Simulation summary

Sc2Te3 in C2/m, neutral Te interstitial, 30-atom cell, Te-rich by vdW-DF3-opt2 (remark: doubtful: it includes the strain energy of another functional's geometry) => formation energy 1.40 eV
ScHf4N4 in #87, neutral scandium vacancy (VSc), 36-atom host supercell, chemical potentials taken from the elemental phases by PBEsol => formation energy 2.91 eV
ZrFe6P4 in #187, neutral iron vacancy (VFe) (12-fold site), 33-atom host supercell, chemical potentials taken from the elemental phases by PBEsol => formation energy 1.50 eV
In8Te3Se2S3 in #8, neutral selenium vacancy (VSe) (site 1 of 2), 48-atom host supercell, chemical potentials taken from the elemental phases by r²SCAN => formation energy 1.03 eV
SrCa5Ag6 in #10, neutral calcium vacancy (VCa) (site 2 of 3), 24-atom host supercell, chemical potentials taken from the elemental phases by BLYP (remark: doubtful: it includes the strain energy of another functional's geometry) => formation energy 0.98 eV
La2ScPdO6 in #12, neutral hydrogen at an interstitial site (H_i), 30-atom host supercell, chemical potentials taken from the elemental phases by SevenNet-0 (machine-learned potential) => formation energy -0.52 eV
TaWMo2S8 in #6, neutral molybdenum-on-sulfur antisite (MoS) (site 5 of 8), 24-atom host supercell, chemical potentials taken from the elemental phases by rVV10 => formation energy 4.66 eV
HfNbTi2O8 in #21, neutral oxygen self-interstitial (O_i), 36-atom host supercell, chemical potentials taken from the elemental phases by PBEsol (remark: doubtful) => formation energy -2.28 eV
RuOsSe4 in #10, neutral osmium vacancy (VOs), 24-atom host supercell, chemical potentials taken from the elemental phases by MS2 (remark: doubtful: it includes the strain energy of another functional's geometry) => formation energy 1.20 eV
Ag2CuAl2 in #166, neutral copper self-interstitial (Cu_i), 35-atom host supercell, chemical potentials taken from the elemental phases by HSE06 (remark: doubtful: it includes the strain energy of another functional's geometry) => formation energy 0.61 eV
CoNiCu3Al5 in P4mm, neutral Cu vacancy (site 1 of 3), 40-atom cell, from the pure elements by SevenNet-0 (machine-learned potential) (remark: doubtful: it relaxed to a cell whose proportions differ from the given one's by over 8%) => formation energy 0.45 eV
Ca3Ir4Ge4 in I-43m, neutral B interstitial, 33-atom cell, from the pure elements by PBEsol => formation energy 0.79 eV